DFT results

[DFT (LDA)] SnSi5 (space group P3m1, #156), (11-20) slab, H-terminated 4.0 Å slab: electron affinity = 3.17 eV
[PBE+D3(BJ)] BiSbS3 (space group Cm, #8): computed band gap = 0.59 eV
[DFT (LDA)] CaLiP (space group P-62m, #189), (10-10) slab, thickness t = 12.0 Å: ionization energy = 3.09 eV
[r²SCAN+D3(BJ)] WNbS2Te2 (space group Cm, #8), nanosheet, layer number N = 1: cleavage energy = 0.53 J/m2
[PBE+D3(BJ)] MoW3SeS5Te2 (space group Pm, #6): formation energy = -0.68 eV/atom
[rev-vdW-DF2] CrPCl (space group P3m1, #156), nanosheet, layer number N = 1: largest spin moment on one atom = 2.356 μB
[DFT-HSE06] HfZnCu2S4 (space group I-4, #82): computed widest gap near the Fermi level = 2.409 eV, computed gap between filled and empty levels = 2.409 eV
[PET-OMat-S (machine-learned potential)] wurtzite AlAs (space group P63mc, #186), (11-20) slab, thickness t = 8.1 Å: surface energy = 0.63 J/m2